At the r2SCAN level, Mg2C3 (space group C2/m) shows a mean Bader atomic volume of magnesium of 5.3 Å³ and a mean Bader atomic volume of carbon of 14.5 Å³.